Ca₂TlTaO₆ (space group P4/mmm), keeping the Ca₂InTaO₆ lattice by r2SCAN+D3(BJ) -> calculated band gap 0.00 eV
W₂TiVO₈ (space group Immm) by PET-OMat-S (machine-learned potential) (remark: not the ground state; doubtful: it relaxed to a cell whose proportions differ from the given one's by over 8%; without LO-TO splitting) -> highest phonon wavenumber at q = 0 (without LO–TO splitting) 814 cm^-1
RuCo (space group Pm-3m) by PW91 -> magnetic moment 0.79 μ_B/atom
C (space group Ia-3) by PET-OMat-S (machine-learned potential) -> polycrystalline shear modulus in the Voigt-Reuss-Hill approximation 528.9 GPa, polycrystalline Young's modulus (Hill) 1093 GPa, total-energy difference E − E_R-3 -111.1 meV per atom, Voigt-Reuss-Hill Poisson ratio ν_VRH 0.033, calculated Vickers hardness (empirical relation) 79.87 GPa, polycrystalline longitudinal elastic wave velocity vl 17.59 km s⁻¹; vs lab value: C (diamond, Fd-3m): shear modulus 533.4 GPa, Young's modulus 1000 GPa (type IIa), Poisson's ratio 0.069 (CVD diamond), Vickers hardness 10000 kgf/mm², longitudinal speed of sound 18350 m/s (293 K)